| compound | case | functional | remark | result |
|---|---|---|---|---|
| amorphous In-Ga-Zn-O (In:Ga:Zn = 5:1:3) | Zn atom (bonded to 4 O; 3.57 Å from the defect) at interstitial H (charge -1; as H on metal; nearest metals In at 1.8 Å, In at 2.3 Å, In at 2.4 Å, Zn at 2.7 Å and In at 3.4 Å) | HSE06 on r2SCAN geometries | such values missed their lab check; a learned potential made the glass; usually not the lowest form at this charge; includes a lasting rearrangement of the glass | C_Q(⁶⁷Zn) 20.3 MHz |
| amorphous In-Ga-Zn-O (In:Ga:Zn = 5:1:6) | Zn atom (bonded to 4 O; 3.19 Å from the defect) (the lower in coupling of 2 such) at an O vacancy holding two H (charge 0; as two H on metals; the missing O was bonded to 2 In and 1 Ga; nearest metals Ga at 1.8 Å, In at 2.1 Å, Zn at 3.0 Å, In at 3.2 Å and Zn at 3.4 Å) | r2SCAN meta-GGA | such values missed their lab check; a learned potential made the glass; includes a lasting rearrangement of the glass | C_Q(⁶⁷Zn) -22.9 MHz; EFG tensor asymmetry 0.10 |
| amorphous GaZnO_x (Ga/Zn = 1/2) | Zn atom (bonded to 4 O at 1.88 to 2.01 Å), no defects, quench #1 | r2SCAN with semicore states | such values missed their lab check; a learned potential made the glass | C_Q(⁶⁷Zn) -21.5 MHz |
| amorphous In-Ga-Zn-O (In:Ga:Zn = 1:3:6) | Zn atom (bonded to 4 O; 2.40 Å from the defect) at interstitial H (charge -1; as a hydroxyl; nearest metals Zn at 2.4 Å, Zn at 2.5 Å, Ga at 2.8 Å, Ga at 2.9 Å and Zn at 2.9 Å) | r2SCAN meta-GGA | such values missed their lab check; a learned potential made the glass; it may ionize in a larger cell; metals trap two of the electrons, and in HSE06 such forms are almost never as stable as charge +1 | C_Q(⁶⁷Zn) -17.7 MHz; EFG tensor asymmetry 0.80 |
| amorphous phase of InGaZnO4 (3 K/ps quench) | Zn atom (bonded to 3 O and 1 H; to 4 O without the defect; 1.88 Å from the defect) at an O vacancy holding one H (charge -1; as H on metal; the missing O was bonded to 1 Ga and 2 Zn; nearest metals Ga at 1.8 Å, Zn at 2.0 Å, Zn at 2.7 Å, Ga at 3.0 Å and Ga at 3.3 Å) | LAK on r2SCAN geometries | such values missed their lab check; a learned potential made the glass; metals trap two of the electrons, and in HSE06 such forms are almost never as stable as charge +1; includes a lasting rearrangement of the glass | C_Q(⁶⁷Zn) 38.1 MHz |
| amorphous InZnO_x (In/Zn = 1/3) | Zn atom (bonded to 4 O; 3.25 Å from the defect) at an O vacancy holding two H (charge 0; as two H on metals; the missing O was bonded to 2 In and 2 Zn; nearest metals Zn at 1.9 Å, Zn at 2.3 Å, In at 2.4 Å, In at 2.6 Å and Zn at 2.7 Å) | HSE06 on r2SCAN geometries | such values missed their lab check; a learned potential made the glass; includes a lasting rearrangement of the glass | C_Q(⁶⁷Zn) -16.2 MHz |
| amorphous In-Ga-Zn-O (In:Ga:Zn = 1:1:2) | Zn atom (bonded to 4 O; 3.43 Å from the defect) at interstitial H (charge -1; as H on metal; nearest metals Zn at 1.7 Å, In at 1.9 Å, Zn at 2.7 Å, Ga at 2.9 Å and Zn at 3.4 Å) | LAK on r2SCAN geometries | such values missed their lab check; a learned potential made the glass; usually not the lowest form at this charge; includes a lasting rearrangement of the glass | C_Q(⁶⁷Zn) 20.7 MHz |
| amorphous In-Ga-Zn oxide (In:Ga:Zn = 2:1:1) | Zn atom (bonded to 4 O at 1.95 to 2.03 Å), defect-free, quenched sample 1 | r2SCAN meta-GGA | such values missed their lab check; a learned potential made the glass | C_Q(⁶⁷Zn) -20.1 MHz; EFG tensor asymmetry 0.38 |
| amorphous InZnO_x (In/Zn = 1/1) | Zn atom (bonded to 4 O at 1.96 to 2.03 Å), no defects, quench #1 | r2SCAN meta-GGA | such values missed their lab check; a learned potential made the glass | C_Q(⁶⁷Zn) 9.5 MHz; EFG tensor asymmetry 0.43 |
| amorphous GaZnO_x (Ga/Zn = 1/5) | Zn atom (bonded to 4 O; 3.81 Å from the defect) at an O vacancy holding one H (charge +1; as H on metal; the missing O was bonded to 4 Zn; nearest metals Zn at 1.8 Å, Zn at 1.9 Å, Zn at 1.9 Å, Zn at 2.7 Å and Ga at 3.8 Å) | r2SCAN meta-GGA | such values missed their lab check; a learned potential made the glass | C_Q(⁶⁷Zn) -33.2 MHz; EFG tensor asymmetry 0.89 |
| amorphous InZnO_x (In/Zn = 1/5) | Zn atom (bonded to 4 O; 3.43 Å from the defect) (the lower in coupling of 2 such) at an O vacancy holding two H (charge 0; as two H on metals; the missing O was bonded to 3 In; nearest metals In at 2.0 Å, In at 2.3 Å, In at 2.8 Å, Zn at 3.5 Å and Zn at 3.6 Å) | HSE06 on r2SCAN geometries | such values missed their lab check; a learned potential made the glass | C_Q(⁶⁷Zn) 30.3 MHz |
| amorphous In-Zn oxide (In:Zn = 5:1) | Zn atom (bonded to 4 O; to 5 O without the defect; 2.46 Å from the defect) at interstitial H (charge -1; as a hydroxyl; nearest metals Zn at 2.4 Å, Zn at 2.5 Å, In at 2.7 Å, In at 2.7 Å and In at 3.5 Å) | LAK on r2SCAN geometries | such values missed their lab check; a learned potential made the glass; it may ionize in a larger cell; metals trap two of the electrons, and in HSE06 such forms are almost never as stable as charge +1; includes a lasting rearrangement of the glass | C_Q(⁶⁷Zn) 36.6 MHz |
| amorphous In-Ga-Zn-O (In:Ga:Zn = 1:1:4) | Zn atom (bonded to 4 O at 1.89 to 1.98 Å), no defects, quench #3 | r2SCAN meta-GGA | such values missed their lab check; a learned potential made the glass | C_Q(⁶⁷Zn) -13.3 MHz; EFG tensor asymmetry 0.16 |
| amorphous In-Ga-Zn-O (In:Ga:Zn = 3:1:2) | Zn atom (bonded to 4 O; 2.88 Å from the defect) at an O vacancy holding two H (charge +2; as one H on metal and a hydroxyl; the missing O was bonded to 2 In, 1 Ga and 1 Zn; nearest metals In at 2.0 Å, In at 2.2 Å, Ga at 2.2 Å, Zn at 2.9 Å and Ga at 3.4 Å) | HSE06 on r2SCAN geometries | such values missed their lab check; a learned potential made the glass | C_Q(⁶⁷Zn) -30.9 MHz |
| amorphous In-Ga-Zn oxide (In:Ga:Zn = 2:1:3) | Zn atom (bonded to 4 O at 1.88 to 2.07 Å), defect-free, quenched sample 1 | HSE06 on r2SCAN geometries | such values missed their lab check; a learned potential made the glass | C_Q(⁶⁷Zn) -24.9 MHz |
| amorphous In-Ga-Zn oxide (In:Ga:Zn = 4:2:3) | Zn atom (bonded to 4 O; 3.91 Å from the defect) at interstitial H (charge -1; as H on metal; nearest metals In at 1.9 Å, In at 2.1 Å, In at 3.0 Å, Zn at 3.3 Å and Ga at 3.6 Å) | r2SCAN meta-GGA | such values missed their lab check; a learned potential made the glass; usually not the lowest form at this charge | C_Q(⁶⁷Zn) 32.9 MHz; EFG tensor asymmetry 0.31 |
| amorphous Ga-Zn oxide (Ga:Zn = 2:1) | Zn atom (bonded to 4 O at 1.89 to 2.06 Å), defect-free, quenched sample 2 | LAK on r2SCAN geometries | such values missed their lab check; a learned potential made the glass | C_Q(⁶⁷Zn) 23.8 MHz |
| amorphous Ga-Zn oxide (Ga:Zn = 1:1) | Zn atom (bonded to 4 O at 1.93 to 2.01 Å), defect-free, quenched sample 2 | LAK on r2SCAN geometries | such values missed their lab check; a learned potential made the glass | C_Q(⁶⁷Zn) -14.0 MHz |